an O vacancy in amorphous In-Ga-Zn oxide (In:Ga:Zn = 4:2:3), mean over 4 sites with 1 In + 1 Ga + 1 Zn around the O site / HSE06 (remark: a learned potential made the glass; probably too shallow; leaves out levels buried in the valence band; some of its traps are shallow in r2SCAN, and may ionise in a larger cell) / occupied KS defect level relative to the CBM, charge state 0 -1.28 eV
a-In-Ga-Zn-O (In:Ga:Zn = 5:1:6) containing an H_i defect, mean of the values at the individual sites / r2SCAN (remark: a learned potential made the glass; not checked against measurements; leaves out levels buried in the valence band, so may be too shallow; some of its traps are shallow in r2SCAN, and may ionise in a larger cell) / filled Kohn-Sham defect level relative to the conduction band minimum (charge -1, as a hydroxyl beside two trapped electrons) -0.14 eV
oxygen vacancy in amorphous mixed In–Ga oxide, metal ratio In:Ga = 1:1, averaged over 8 sites whose O site has 3 In and 1 Ga neighbours / HSE06 (remark: a learned potential made the glass; probably too shallow; leaves out levels buried in the valence band; some of its traps are shallow in r2SCAN, and may ionise in a larger cell) / occupied KS defect level relative to the CBM, charge state 0 -1.11 eV
a-In-Ga-Zn-O (In:Ga:Zn = 4:1:1) containing an H_i defect, mean of the values at the individual sites / HISS (remark: a learned potential made the glass; not checked against measurements; leaves out levels buried in the valence band, so may be too shallow; some of its traps are shallow in r2SCAN, and may ionise in a larger cell) / filled Kohn-Sham defect level relative to the conduction band minimum (charge -1, as a hydroxyl beside two trapped electrons) -1.12 eV